PET-OMat-S (machine-learned potential) run on orthorhombic Ga2 N4 Sc1 Y1 in Pmm2, orthorhombic finished: polycrystalline shear modulus in the Voigt-Reuss-Hill approximation = 42.75 GPa, E_VRH = 115.9 GPa, VRH Poisson's ratio = 0.356, longitudinal acoustic velocity (polycrystalline average) = 6.264 km s⁻¹, transverse elastic wave velocity in the polycrystal = 2.965 km s⁻¹, θD from the mean sound velocity = 411.5 K